Calculated properties

Cadmium impurity atoms dissolved in hexagonal molybdenum phosphide (P-6m2) (chemical-potential range limited by precipitation of the pure elements or by vacancies forming spontaneously, without other compounds as competing phases) was studied in optB86b-vdW on r²SCAN geometries (remark: not checked against measurements), where its Mo-rich equilibrium activation enthalpy of interstitial diffusion, with its most stable site as the zero of energy equals 6.53 eV and its P-rich equilibrium activation enthalpy of interstitial diffusion, with its most stable site as the zero of energy equals 6.69 eV. Co migration by the interstitial mechanism in BN (F-43m) (path: the lowest for long-range travel, charge +1) was studied in r2SCAN (remark: a rival form or path lies close; not checked against measurements), where its lowest eigenvalue of the saddle-point elastic dipole tensor relative to the orientation-averaged ground state (positive for lattice expansion) equals -16.4 eV, its ΔP_2 (ΔP_1 ≤ ΔP_2 ≤ ΔP_3), principal values of the saddle-point elastic dipole minus the orientation-averaged ground-state dipole, positive = expansive equals 8.2 eV and its ΔP_max, largest principal elastic dipole of the transition state after subtracting the orientation-averaged ground-state dipole (positive for dilatation of the crystal) equals 18.8 eV. the aqueous cleavage of the Si-H bond of SiH3-H by HF2⁻ with NH4⁺ (3 further explicit waters, etchant at 1 mol/L, its parts already together, associative path) was studied in B3LYP-D4/C-PCM (remark: this method missed its lab check), where its Gibbs free energy at 25 °C of the upper point relative to the lower point (points taken from the ωB97M-V barrier) equals 85.1 kJ mol⁻¹. Within rev-vdW-DF2, cyclo[C(CHO)CHCHCHCH] adsorbed on Rh(100) is found to have a net charge of the adsorbed species by Bader analysis of -0.52 e, a Δφ on adsorption at 1.16 nm² per adsorbate of -0.61 eV and a highest harmonic wavenumber of the adsorbate of 3117 1/cm. The Cd_Si defect in 4H-silicon carbide (polytype: 4H, defect charge: +1, total spin: 3/2, Si site: hexagonal, approx. defect point group: C3v) was studied in PBEsol on HSE06 geometries (remark: such values missed their lab check; not corrected for spin contamination; values under 150 MHz may be the supercell's), where its axial ZFS D_SS from the spin-spin interaction alone equals 102 MHz and its magnitude of the spin-spin contribution to the fine-structure parameter E equals 0.00 MHz. Within HSE06, the Ag_In defect in bixbyite indium(III) oxide (at the In site with 6 O neighbors (average distance 2.18 Å), spin moment 0 μB in the +2 charge state and 1 μB in the +1 charge state) is found to have a ΔQ (+2/+1) of 1.97 amu^½ Å and a largest atomic displacement between the +2 and +1 charge states of 0.23 Å. Within optB86b-vdW, a bilayer of MoSSe (Se-Mo-S from the bottom) on MoSSe (S-Mo-Se from the bottom) sliding from AbA BcB to AbA CaC stacking (at -4% biaxial strain, sites lettered from the bottom, anions in capitals) (remark: the same calculation in r2SCAN+rVV10 missed its lab check; sensitive to the choice of valence shells) is found to have a shear domain wall width (Frenkel-Kontorova model) of 4.89 nm. Within HSE06, Ga on Zr's site next to a vacancy of O in monoclinic ZrO2 (P21/c) (charge +2, spin 1/2, on the O site with 3 Zr at a mean 2.09 Å, about C1 symmetry) is found to have a net spin magnetization summed over all Ga sites of -0.01 electrons, a net spin magnetization summed over all O sites of 1.03 electrons and a net spin magnetization summed over all Zr sites of -0.02 electrons. Within PBEsol, the band of the bend of OH bonded to Si (mixed with the Si-O stretch of OH bonded to Si; motion of the slab's own bonds; one mode per cell) at the reacting site before the step O-H* + GaMe3 → O-GaMe2* + CH4 on α-cristobalite SiO2(101) slab bearing 4.9 single silanols (≡Si-OH) per square nanometer of surface (1.6 nm² per periodic cell) (remark: not checked against measurements) is found to have an IR intensity per cell from the dynamic dipole normal to the surface of 11 km/mol. Within one-shot HSE06 on r²SCAN+rVV10 orbitals and geometries, a freestanding GaN thin film with (100) surfaces and 8 cation layers derived from the Fm-3m rocksalt structure (3 adsorbed H2O per face in a 2×2 cell (36 Å²)) (remark: not checked against measurements; it may have no barrier to the lower form; sensitive to the arrangement of H; only metastable; the k-mesh can miss a band edge) is found to have an EA (bulk band edge, mean of both faces) of 3.48 eV. The Be_C–Sn_C center in diamond (carbon) (charge -1, spin 1/2, about C3v symmetry, nucleus: Sn with 6 C at 1.93 to 2.46 Å and 1 Be at 1.96 Å, part of the defect, 1.96 Å from the atom with the most spin) was studied in PBEsol on HSE06 geometries, where its ∫(ρ↑ − ρ↓) dV over the atom's Voronoi cell equals 0.171 electrons. An ordered monolayer of the carboxylic acid C19H38O2 (R-COOH → RCOO* + H*, R = octadecyl, H* on a surface anion) on bare β-Ga2O3(010) (2-molecule cell, 2.91 molecules/nm²) was studied in rev-vdW-DF2 (remark: not checked against measurements; the uncoated surface has a lower, rebuilt form), where its monolayer formation energy per molecule from the uncoated substrate and the vapor (negative values favorable) equals -3.93 eV and its reaction energy per unit area relative to the uncoated surface and gas-phase molecules (negative = favorable) equals -11.4 eV/nm². The Rh_Si defect in orthorhombic silicon carbodiimide nitride (Aea2) was studied in DD-RSH-CAM, where its shortest Rh–N bond length, q = +3 equals 1.90 Å, its Rh displacement from the ideal lattice site, charge state +3 equals 1.31 Å, its shortest Rh–N bond length, q = +1 equals 1.81 Å, its Rh displacement from the ideal lattice site, charge state +1 equals 0.20 Å, its shortest Rh–N bond length, q = 0 equals 1.91 Å and its Rh displacement from the ideal lattice site, charge state 0 equals 0.27 Å. Within r²SCAN molecular dynamics, the recoil ejection of AlH from the surface of clean Al(111) surface after addition of 3.6 H/nm² (single trajectory, recoil energy 3.645 eV, whole AlH group kicked along the outward surface normal, 6 Al–Al bonds to the surface, group's Al atom 1.61 Å below the topmost atom, 0.83 nm² cell, 0 K) is found to have an AlH kinetic energy perpendicular to the surface at 114.55 fs of 0.32 eV. an O vacancy near the interface of Al2O3 on Ga-terminated GaAs(001) (4.7 Å into the amorphous Al2O3 from interface 2, the lower cation-terminated (001) face of GaAs against Al2O3, at a site bonded to 4 Al) was studied in HSE06 (remark: one site in one model), where its total spin moment in charge state +1 equals 1 Bohr magnetons, its shortest Al-Al distance across the vacancy in charge state +1 equals 3.01 Å and its largest local magnetic moment by Hirshfeld analysis, on Al, charge state +1 equals 0.22 Bohr magnetons. The B_Si–N_O center in orthorhombic disilicon dinitride oxide (Cmc21) (charge -1, spin 1/2, about C1 symmetry, nucleus: Si with 4 N at 1.69 to 1.75 Å, 1.69 Å from the atom with the most spin) was studied in PBEsol on HSE06 geometries, where its ∫(ρ↑ − ρ↓) dV over the atom's Voronoi cell equals 0.017 electrons. Within PBEsol, S at the Σ5 (210)[001] symmetric tilt grain boundary in fcc Au (one solute atom per 0.76 nm²) (remark: only its sign in r2SCAN was checked against measurements) is found to have a Rice-Wang ΔW_sep per solute, most favorable free-surface site on either side of the fracture (< 0 embrittling) of -1.45 eV. Interstitial Pd in α-quartz GeO2 (P3121) (with the pure elements as reservoirs) was studied in HSE06 (remark: a lower state may be missing; a hybrid suits this metal reservoir poorly; not checked against measurements), where its defect formation energy at the valence band maximum (q = -1) equals 7.96 eV. Within PBE0-D3(BJ)/SMD//B3LYP-D4, Si-Si scission by OH⁻(aq) (Si model cluster: Si(SiH3)2(OH)-SiH3) (no added explicit waters, c(etchant) = 1 mol dm⁻³, via an associative pathway) (remark: this method missed its lab check; with so few waters the barrier may be far off) is found to have a ΔG‡ at 25 °C (maximum rise in G from the reactants or any prior minimum) of 66.7 kJ mol⁻¹ and a log10 of the per-bond transition state theory rate in s⁻¹ at 25 °C in 1 M etchant of 1.1. Within transition-state theory on r²SCAN+rVV10 with rev-vdW-DF2's prefactor, a single Mg adatom on bare cubic TaN(100), distorted (remark: this method missed its lab check on barriers; the slab's magnetism may be an artefact; a soft, vacancy-free slab, unlike the real crystal) is found to have a single-path hopping rate in the second most favorable direction at 25 °C of 66000 s⁻¹, a single-path hopping rate in the second most favorable direction at 100 °C of 2.4e+06 s⁻¹, a single-path hopping rate in the second most favorable direction at 250 °C of 1.4e+08 s⁻¹ and a single-path hopping rate in the second most favorable direction at 400 °C of 1.4e+09 s⁻¹. the transition state of the gas-phase reaction Mo(MeCp)(CO)(NO) + Si(OH)(CH3)(OSiH3)2 → MoH(OSi(CH3)(OSiH3)2)(MeCp)(CO)(NO) (singlet path; second reactant: a molecular model of a silanol beside a methyl; surface modeled: a low-k organosilicate) was studied in ωB97X-D3(BJ), where its magnitude of the imaginary wavenumber equals 1347 1/cm, its additional inter-reactant C–H bond distance equals 1.72 Å, its Mayer bond order (MBO) of the additional C–H bond linking the reactants equals 0.21 and its Hirshfeld charge of the first reactant fragment equals 0.21 e. Within a mean-field microkinetic model on rev-vdW-DF2 (worse than guessing on published processes), thermal (non-plasma) ALD of NiSi on Ni/Si-terminated NiSi(010), b < a < c, using Ni(Me-amd)2 and then SiH2Cl2 (doses: 10 Pa for 2 s then 100 Pa for 10 s, with 5 s purges, Me-amd: N,N'-dimethylacetamidinate) (remark: this model missed its lab check; growth from the precursor alone may be false; the precursor already loosens a ligand as it lands; the model has no sink for the precursor's carbon, so any that stays limits growth; some by-products' volatility is assumed; saturation is unsure, as dense layers rebuild the surface; by-products leave only because the model's crowding weakens their binding; unlimited, CVD-like growth from an endless supply of gas, off the film's composition, with solid C favoured) is found to have a net GPC (Ni, 300 °C) of 280 atoms/nm², a net GPC (Si, 300 °C) of 5.3 atoms/nm², a net GPC (Ni, 400 °C) of 7600 atoms/nm² and a net GPC (Si, 400 °C) of 49 atoms/nm². Within r²SCAN+rVV10//rev-vdW-DF2, the reaction Ni(EtCp)2* + O* → Ni(EtCp)* + cyclo[C(CH2CH3)(O)CHCHCHCH]* on Ni(111) (remark: this method puts whole depositions too far uphill) is found to have a reaction energy at infinite separation of the adsorbed species of -0.80 eV. Within HISS + one-dimensional multiphonon theory with HSE06 coupling, C on N's site next to a vacancy of N in beta-Si3N4 (P63/m) (on the N site with 3 Si neighbours at a mean 1.73 Å and the N site with 3 Si neighbours at a mean 1.74 Å, net spin 0 μB at charge +2 and 1 μB at charge +1, in a metastable form at charge +1) (remark: one charge is never the lowest (negative U); from an extrapolated curve; other routes probably dominate; depends on where the coupling is taken; such values missed their lab check badly, and real capture can be far faster) is found to have a σ_n(T = 300 K) for direct multiphonon capture of an electron at a defect of charge +2 of 6.4e-22 cm². Within HSE06 ΔSCF on r²SCAN+rVV10 geometries, an O atom (bonded to O) of intact adsorbed O3 on fluorinated (-111) surface of monoclinic HfO2 with 18.3 F atoms per nm² (adsorbed at an areal density of 0.76/nm²) (remark: its lab check passed, but had no case like this; the surface is metastable, as it has a lower form; less sure, as electrons probably drifted into a level that the hole pulls down) is found to have an O 1s binding energy (referenced to the vacuum level of the adsorbate-free surface, calibrated to one measured line) of 540.97 eV and an O 1s core-level shift with respect to the substrate line of 3.02 eV. An O atom (neighbours Zn at 2.00 Å (which has 4 O), Zn at 2.02 Å (4 O), Zn at 2.03 Å (4 O), In at 2.17 Å (6 O); 3.62 Å from the defect) at an O vacancy with one H 3.4 Å away (charge -1; as H on metal; the missing O was bonded to 1 Ga and 3 Zn; the metals nearest to the vacant site are Zn at 1.5 Å, Ga at 1.6 Å, Zn at 2.8 Å, Zn at 3.3 Å and Zn at 3.4 Å) in amorphous multicomponent oxide with In, Ga and Zn cations in a mole ratio of 1:1:2 was studied in LAK ΔSCF on r²SCAN geometries (remark: not checked against measurements; a learned potential made the glass; metals trap two of the electrons, and in HSE06 such forms are almost never as stable as charge +1; without the cell's charged background, about 0.2 eV higher per unit of positive charge), where its O 1s binding energy relative to the average for oxygen in the defect-free film equals -0.44 eV. The band of the symmetric C-H stretch of CH3 bonded to C (one mode per cell) at the reacting site after the step Si-H* + Hf(NEtMe)4 → Si-NEtMe* + HfH(NEtMe)3 on (2×1)-reconstructed Si(100) surface with each dimer atom capped by a single H (1.2 nm² per periodic cell) was studied in r²SCAN+rVV10 (remark: not checked against measurements; the product may have lower forms), where its IR intensity per cell from the dynamic dipole normal to the surface equals 5.7 km/mol. gaseous V(SiH3)3⁻ (quartet, rearranged, anion of: tris(silyl)vanadium) was studied in ωB97X-D3(BJ), where its ZPE equals 1.891 eV. Within transition-state theory on ωB97M(2)//PBE0-D3(BJ), the gas-phase reaction Sr(NEt2)2 → SrH(NEt2) + EtN=CHMe (remark: not checked against measurements; the saddle lies below the separated products) is found to have a log10 of the first-order rate coefficient at the high-pressure limit, in s⁻¹, at 200 °C of 2.9. Within HSE06 on r²SCAN geometries, an additional ruthenium atom in the amorphous La2Hf2O7 matrix (net charge +1, Fermi energy at midgap, cell average over ground-state sites) (remark: not checked against measurements; a learned potential made the glass; the glass settled further in some cells) is found to have a solution energy (atomic Ru reference) of -3.16 eV. Within DD-PBE0 on r²SCAN geometries, an additional gallium atom in the amorphous WO3 matrix (electron chemical potential at midgap) (remark: not checked against measurements; a learned potential made the glass) is found to have a most stable charge state of 3 e. The W_Hf–V_Hf center in ordered Hf0.5Zr0.5O2 (Pc) (polar orthorhombic phase, Hf and Zr in alternate (001) planes, charge -1, spin 1/2, about C1 symmetry, nucleus: Zr with 7 O at 2.01 to 2.28 Å, 2.15 Å from the atom with the most spin) was studied in r²SCAN on HSE06 geometries (remark: this charge is never the stable one), where its quadrupolar coupling constant of ⁹¹Zr equals -16.9 MHz and its ∫(ρ↑ − ρ↓) dV over the atom's Voronoi cell equals -0.011 electrons.